Within DFT-r2SCAN, Fe replacing Pt (Fe(Pt)) in orthorhombic NbPtSi [Pnma, No. 62] (1 in 8) is found to have a unit-cell parameter a of 6.446 Å, a b of 3.789 Å, a cell parameter along the c axis of 7.338 Å, an average bond length at the dopant site (4 nearest neighbors) of 2.339 Å and a change in average atomic volume of -1.684 %.
Within DFT-r2SCAN, tetragonal Ag2Cu [P4/nmm, No. 129] is found to have a unit-cell parameter a of 2.872 Å and a cell parameter along the c axis of 11.16 Å.
triclinic In3GaAs3Sb [P1, No. 1] was studied in DFT-r2SCAN, where its unit-cell parameter a equals 4.312 Å, its b equals 7.491 Å and its cell parameter along the c axis equals 7.516 Å.
Ge substituting for Si (site 2 of 3) in CoSi4 [P3121] (1 in 24) was studied in DFT-r2SCAN, where its unit-cell parameter a equals 5.728 Å, its cell parameter along the c axis equals 7.255 Å, its average bond length at the dopant site (7 nearest neighbors) equals 2.576 Å and its change in average atomic volume equals 0.817 %.